Simulation summary

PtFe$_{2}$, (001)-oriented film, ca. 11 Å thick, outermost iron exchanged for copper by PBEsol => magnetic moment 1.55 μB per atom
Ga$_{2}$Ag$_{2}$Ca [No. 139], point defect Sn$_\text{Ga}$, 1 out of 18 by PET-OMat-S (machine-learned potential) => ΔE$_{sub}$ 0.09 eV